| formula | symmetry | case | theory | remark | isotropic ¹⁷O hyperfine constant A_iso [MHz] | anisotropic part b of the ¹⁷O hyperfine interaction (A∥ = a_iso + 2b) [MHz] | ¹⁷O quadrupole coupling constant [MHz] | spin density integrated over the atom's Voronoi cell [electrons] |
|---|---|---|---|---|---|---|---|---|
| α-Al2O3 | R-3c | Zn_Al–N_O center, charge +1, spin 1/2, about C1 symmetry, nucleus: O with 3 Al at 1.83 to 1.94 Å and 1 Zn at 2.01 Å, 2.99 Å from the atom with the most spin | DD-PBE0 on HSE06 geometries | this charge is never the stable one | -8.57 | -4.39 | 1.98 | 0.023 |
| monoclinic HfO2 | - | Ti_Hf–Sn_Hf center, charge -1, spin 1/2, about C1 symmetry, nucleus: O with 1 Hf at 2.01 Å, 1 Sn at 2.02 Å and 1 Ti at 2.06 Å, 2.06 Å from the atom with the most spin | DD-PBE0 on HSE06 geometries | - | 2.66 | -0.61 | -3.02 | 0.002 |